SrSi2O5 (P-1, no. 2); a learned potential, on slabs that it relaxed and DFT didn't; mean surface energy of the equilibrium shape, from slabs that a learned potential relaxed and DFT didn't 0.98 J/m²; share of the equilibrium shape on its main form of face, from slabs that a learned potential relaxed and DFT didn't 21 %; flatness of the equilibrium shape, from slabs that a learned potential relaxed and DFT didn't 1.19; elongation of the equilibrium shape, from slabs that a learned potential relaxed and DFT didn't 1.1; sphericity of the equilibrium shape, from slabs that a learned potential relaxed and DFT didn't 0.898
inverse trirutile Cr2WO6 (P4_2/mnm, no. 136), face: (0 0 1); a learned potential, on slabs that it relaxed and DFT didn't; mean surface energy of the equilibrium shape, from slabs that a learned potential relaxed and DFT didn't 1.65 J/m²; share of the equilibrium shape on its main form of face, from slabs that a learned potential relaxed and DFT didn't 37 %; flatness of the equilibrium shape, from slabs that a learned potential relaxed and DFT didn't 1; elongation of the equilibrium shape, from slabs that a learned potential relaxed and DFT didn't 1.27; sphericity of the equilibrium shape, from slabs that a learned potential relaxed and DFT didn't 0.94; share of the equilibrium shape on {001}, from slabs that a learned potential relaxed and DFT didn't 5 %